Simulation summary

1. In3Ga2AlN6 (space group R3), Si substituting for Ga (site 1 of 2), 1 in 4: SCAN+rVV10 (remark: doubtful: it includes the strain energy of another functional's geometry) substitution energy -0.2 eV
2. rhombohedral Ba2AuN (barium gold nitride) (space group #166), (11-20) facet, t_film = 10.0 Å: HSE12s+SOC calculated smallest direct gap 0.937 eV
3. LaCuO<sub>3</sub> (space group P2<sub>1</sub>/c, No. 14), neutral missing La atom, 40-site supercell: r2SCANh (remark: doubtful) calculated widest gap near the Fermi level 0.861 eV
4. KLiTlSb (space group R3m, No. 160): PET-OMAD-S (machine-learned potential) bulk modulus 19 GPa
5. Ti2NiZn5 (space group I4/mmm), neutral Ti-on-Zn antisite (next to 4 Ni and 8 Zn), 32-atom cell: r²SCAN density of states within about 0.4 eV of the Fermi level 0.624 states/eV per atom
6. Li<sub>6</sub>UO<sub>6</sub> (space group R-3m, No. 166), (10-11) facet, 15.5 Å slab: HSE06 electron affinity 1.6 eV
7. Ba<sub>2</sub>CaMgCd<sub>2</sub>P<sub>2</sub>As<sub>2</sub> (space group Cm, No. 8): r²SCAN formation energy -1.0 eV per atom
8. Ag7Al (space group C2/m), neutral Ag vacancy (next to 12 Ag), 32-atom cell: r²SCAN density of states within about 0.4 eV of the Fermi level 0.286 states/eV per atom